Simulation summary

HfO8Ti2Zr (Amm2, #38) was studied in hybrid DFT (HSE06), where its calculated electronic band gap equals 4.0 eV.

CuI6K2Sb (Fm-3m, #225) was studied in DFT-PBE, where its calculated electronic band gap equals 0.0 eV.

Measurements on CdSnO3 (R-3) find a band gap of 3.07 eV (ilmenite). Within DFT (r2SCAN), ilmenite CdSnO3 (R-3) is found to have a calculated electronic band gap of 1.7 eV.

Within rev-vdW-DF2, CdSn3O4 (P4mm) (on the lattice of MgSn3O4) is found to have a calculated electronic band gap of 0.2 eV.